{"compound": "m-ZrO₂(-111) fluorinated to 18.0 F per nm²", "system": "reaction Zr* + 4 F* + HNMe2(g) → Zr vacancy + ZrF3(NMe2)(g) + HF(g) at a top Zr atom (originally bonded to already come out onto the surface, 6.4 Å from its site, and has 6 F), in a rebuilt form of the surface, 1.33 nm² cell", "method": "ωB97M-V//r2SCAN+rVV10", "remark": "r2SCAN+rVV10 missed its lab check on which materials etch; the surface has many rebuilt forms, and lower ones may exist; the surface is metastable, as it has a lower form", "overall reaction energy per removed atom [eV]": 3.68}
{"compound": "initially clean TiN(100) after adsorption of 11.2 Br atoms per nm²", "system": "removal of one surface atom as TiBr3(g), 0.71 nm² cell", "method": "r2SCAN+rVV10", "remark": "not checked against measurements; a rebuilt layer, which a real surface needn't reach; an upper bound", "energy cost of removal at the easiest site found, with any ligands abstracted from the surface [eV]": 1.82}
{"compound": "lone rhodium adatom at a B step on Rh(111) whose edge has zinc in every second site", "method": "transition-state theory on r2SCAN+rVV10 with PBEsol's prefactor", "remark": "this method missed its lab check on barriers; the adatom is metastable, as it's lower once it enters or rearranges the surface; the slab's magnetism may be an artefact; the added element's arrangement is assumed", "terrace site-to-site jump frequency per path at 25 °C [s⁻¹]": 6.7e+08, "terrace site-to-site jump frequency per path at 100 °C [s⁻¹]": 3.4e+09, "terrace site-to-site jump frequency per path at 250 °C [s⁻¹]": 2.2e+10, "terrace site-to-site jump frequency per path at 400 °C [s⁻¹]": 6.1e+10}
{"compound": "gas-phase reaction In(OMe) → In + OMe", "method": "a collision-limit estimate on ωB97M-V//PBE0-D3(BJ)", "remark": "not checked against measurements; spin-orbit coupling is treated only roughly", "log10(k∞,max/s⁻¹) at 200 °C": -20.5, "log10(k∞,max/s⁻¹) at 300 °C": -14.2, "log10(k∞,max/s⁻¹) at 400 °C": -9.8}
{"compound": "parallel bilayer InSe with AbbA BccB stacking", "system": "under a vertical pressure of 4 GPa, sites lettered from the bottom, anions in capitals", "method": "HSE06 on r2SCAN+rVV10 geometries", "remark": "not checked against measurements", "VBM relative to the vacuum level above (at 0.19 of the way from Γ to K) [eV]": -5.914, "proportion of the valence-band-edge state localised in layer 1 from the bottom [%]": 51, "proportion of the valence-band-edge state localised in layer 2 from the bottom [%]": 49, "E_CBM(Γ) − E_vac (top side) [eV]": -4.268, "share of the CBM partial charge density in layer 1 from the bottom [%]": 46, "share of the CBM partial charge density in layer 2 from the bottom [%]": 54}
{"compound": "glassy AlF₃", "system": "reaction AlI* + F* + SiI4(g) → AlI2* + SiFI3(g) at a top Al atom (originally bonded to 5 F), 1.39 nm² cell", "method": "RPBE//r2SCAN+rVV10", "remark": "not checked against measurements; one site of one small amorphous model", "energy of reaction for ligand uptake [eV]": 0.25}
{"compound": "InGaZnO₄ (amorphous, low density, 5.53 g/cm³)", "system": "O atom (bonded to 1 In, 1 Ga and 2 Zn; 3.17 Å from the defect) at an O vacancy (charge 0; the missing O was bonded to 2 In, 1 Ga and 1 Zn; nearest metals Zn at 1.5 Å, Ga at 1.6 Å, In at 2.3 Å, In at 2.6 Å and Zn at 3.8 Å)", "method": "LAK on r2SCAN geometries", "remark": "such values missed their lab check; a learned potential made the glass", "¹⁷O C_Q [MHz]": -3.93}
{"compound": "hydrogen loss from adsorbed Si₂H₆ (Si₂H₆* → SiH₃SiH₂* + H*) on the Si-terminated C54-TiSi₂(111) slab carrying 4.4 preadsorbed CH₃CH(CH₃)O/nm²", "system": "1.36 nm² cell", "method": "harmonic transition-state theory on RPBE//rev-vdW-DF2", "remark": "the surface itself rearranges; the layer rearranges into a higher form than its reference, and a lower one may exist; an adsorbed state may be short-lived; the layer has a lower arrangement that the search missed; counts from the reactant's rearranged layer; the top may be too high, as its layer is in a higher form than the reactant's; the search may have missed a lower arrangement of the layer; the barrier may be far too high, as the top wasn't joined to the reactant; no saddle, as the path falls straight to the products; further bonds break past the saddle", "log10 of the reverse reaction rate per site in s⁻¹ at unit coverages and 300 °C": 10.0}
{"compound": "surface reaction Al(CH₃)₃* + RhF₆* ⟶ Al(CH₃)₃F* + RhF₅* on the Al/Rh-terminated RhAl(110) slab", "method": "harmonic transition-state theory on RPBE//rev-vdW-DF2", "remark": "further bonds break past the saddle", "log10 of the reverse reaction rate per site in s⁻¹ at unit coverages and 300 °C": -18.1}
{"compound": "bare Si(100), with buckled dimers (p(2×2))", "system": "Ga atom (in C2H6Ga; bonded to 2 C, and to Si of the surface) of reacted GaMe3 (split into C2H6Ga (on Si) and CH3 (on Si)), coverage 0.85 per nm²", "method": "r2SCAN ΔSCF on r2SCAN+rVV10 geometries", "remark": "its lab check passed, but had no case like this; its calibration, in a metal, may not carry over; other products may be lower", "Ga 2p3/2 binding energy (referenced to the vacuum level of the adsorbate-free surface, calibrated to one measured line) [eV]": 1122.12}
{"compound": "gas-phase dissociative ionization e⁻ + SiMe2(OSiMe3)2 → (CH3)2SiOSi(CH3)2OSi(CH3)3 + CH3⁺ + 2 e⁻", "system": "parent molecule: octamethyltrisiloxane", "method": "ωB97M-V//ωB97X-D3(BJ)", "remark": "not checked against measurements", "thermodynamic threshold energy at 0 K [eV]": 13.84}
{"compound": "the reaction CH3C(C)C(C)CH2* + O* → CH2C(C)C(C)CH2* + OH* on Ru(0001)", "method": "r2SCAN+rVV10//rev-vdW-DF2", "remark": "not checked against measurements", "ΔE_rxn (species adsorbed separately) [eV]": 0.68}
{"compound": "gaseous dimanganese decacarbonyl (Mn2(CO)10)", "system": "O atom (bonded to C; one of 10 alike), isolated molecule", "method": "r2SCAN on r2SCAN+rVV10 geometries", "Q_Bader of O (ground state) [e]": -1.14, "net Bader charge of the core-ionized oxygen atom, core-hole charge included [e]": -0.68, "CLS_max − CLS_min for O 1s over like atoms (initial state) [eV]": 0.33}
{"compound": "the gas-phase dissociative ionization e⁻ + MoF2(OH) → MoF2 + OH⁺ + 2 e⁻", "method": "ωB97M-V//ωB97X-D3(BJ)", "remark": "not checked against measurements", "thermodynamic threshold energy at 0 K [eV]": 17.40}
{"compound": "the aqueous cleavage of the In-O bond of In(OH)2(H2O)-OIn(OH)2(H2O) (a cluster model of In2O3) by HO2⁻ (keeping its O-O bond)", "system": "3 further explicit waters, etchant at 1 mol/L, a path on which the metal first binds the new group", "method": "ωB97M-V/SMD//B3LYP-D4", "remark": "this method missed its lab check; includes the metal's uptake of water; the metal may hold too few waters; forms with a further bridge, which can be much lower, were left out", "complexation free energy at 25 °C (reactant complex minus separated reactants) [kJ/mol]": -63.5, "Gibbs free energy of the first intermediate (bond intact, new non-water ligand on the metal) relative to the separated reactants at 25 °C [kJ/mol]": -62.4, "free energy of the second transition state (2 hydrogen transfers) with respect to the isolated reactants at 25 °C [kJ/mol]": -54.5, "relative Gibbs energy ΔG of INT2 (bond uncleaved, incoming non-water group bound to the metal, 25 °C, separated reactants as zero) [kJ/mol]": -70.3, "Gibbs free energy of TS3 (In-O bond cleavage) relative to the separated reactants at 25 °C [kJ/mol]": -30.2, "G(product complex) − G(separated reactants) at 25 °C [kJ/mol]": -40.0}
{"compound": "wurtzite AlN", "space_group": "P6₃mc, #186", "system": "P_Al center, charge +2, no free-carrier scattering, 1e20 defects/cm³", "method": "PBEsol (partly with r2SCAN force constants) + T-matrix and Boltzmann transport", "remark": "the same calculation in r2SCAN missed its lab check on dopants that give free carriers; the defect's scattering is probably a little low", "mean inverse phonon lifetime at 2 THz from defect-induced force-constant changes alone [ns⁻¹]": 0.063, "mean inverse phonon lifetime at 3 THz from defect-induced force-constant changes alone [ns⁻¹]": 0.44, "mean inverse phonon lifetime at 4 THz from defect-induced force-constant changes alone [ns⁻¹]": 1.7, "mean inverse phonon lifetime at 6 THz from defect-induced force-constant changes alone [ns⁻¹]": 15, "mean inverse phonon lifetime at 8 THz from defect-induced force-constant changes alone [ns⁻¹]": 59, "mean inverse phonon lifetime at 12 THz from defect-induced force-constant changes alone [ns⁻¹]": 61}
{"compound": "gaseous RhCl2⁻", "system": "anion of: rhodium dichloride", "method": "ωB97M-V//ωB97X-D3(BJ)", "ground-state multiplicity": 3}
{"compound": "gas-phase dissociation AlCpCl2 → AlCl2 + Cp", "method": "ωB97M-V//ωB97X-D3(BJ)", "remark": "not checked against measurements", "bond dissociation energy at 0 K [eV]": 3.52}
{"compound": "gas-phase reaction In(iPr)3 → In(iPr)2 + iPr", "method": "a collision-limit estimate on CCSD(T)//PBE0-D3(BJ)", "remark": "not checked against measurements", "log10(k∞,max/s⁻¹) at 200 °C": -5.0, "log10(k∞,max/s⁻¹) at 300 °C": -0.7, "log10(k∞,max/s⁻¹) at 400 °C": 2.3}
{"compound": "bare Cu(111)", "system": "ordered monolayer of C6H6O (R-OH → RO* + ½ H2, R = phenyl), 3.64 molecules per nm², 1 per cell", "method": "rev-vdW-DF2", "remark": "not checked against measurements", "monolayer formation energy per molecule from the uncoated substrate and the vapor (negative values favorable) [eV]": -0.47, "reaction energy per unit area relative to the uncoated surface and gas-phase molecules (negative = favorable) [eV/nm²]": -1.7, "Φ_bare [eV]": 5.07}
{"compound": "gaseous methoxo(methyl)bis(methylcyclopentadienyl)zirconium (Zr(MeCp)2Me(OMe))", "system": "C atom (bonded to 3 H and O), isolated molecule", "method": "r2SCAN ΔSCF on r2SCAN+rVV10 geometries", "remark": "its lab check passed, but lacked some of these elements", "C 1s binding energy (referenced to the vacuum level, calibrated to one measured line) [eV]": 291.70, "XPS chemical shift of C 1s vs. C bonded to 4 H in CH₄(g) [eV]": 0.86, "initial-state part of BE(C 1s) − BE(1s of C bonded to 4 H in CH₄ gas) [eV]": 1.66, "screening term in ΔE_B(C 1s) relative to C bound to 4 H in CH₄(g) [eV]": -0.80}
{"compound": "W(NtBu)2(NMe2)2 adsorbed on fluorinated α-Al2O3(0001), with 15.3 bridging F per nm²", "system": "coverage 0.73 per nm², intact", "method": "r2SCAN+rVV10", "remark": "not checked against measurements", "adsorption energy, defined as E(adsorbate/surface) − E(surface) − E(free adsorbate) [eV]": -0.71}
{"compound": "In₂O₃ in the amorphous phase", "system": "O atom (bonded to 4 In at 2.09 to 2.22 Å), defect-free, quenched sample 4", "method": "r²SCAN", "remark": "such values missed their lab check; a learned potential made the glass", "¹⁷O C_Q [MHz]": 2.75, "EFG asymmetry parameter η": 0.62}
{"compound": "HF-assisted hydrolysis of the Si–O bond in the SiO₂ cluster model Si(OH)₂F-OSi(OH)₃ in aqueous solution", "system": "3 further explicit waters, etchant at 1 mol/L, associative path", "method": "ωB97M-V/SMD//B3LYP-D4", "remark": "this method missed its lab check; in ωB97M-V/SMD it lies below a neighboring minimum, so is no barrier from that side", "ΔG‡(TS1) vs. separated reactants (Si–O formation, 25 °C) [kJ/mol]": 42.6}